Compound; Symmetry; Method; Result
Ba4Bi2S7; R-3m; r2SCAN+rVV10; enthalpy of formation -1.61 eV/atom
Sc4SeS4; P-1; r2SCAN; "shear elastic modulus 55 GPa; elastic modulus (E) 135 GPa"
Nb2BeLi2O5; R3m; r2SCAN; electronic contribution to the dielectric constant from r2SCAN 7.20
Ti8C7; P4332; r2SCAN; enthalpy of formation -0.99 eV/atom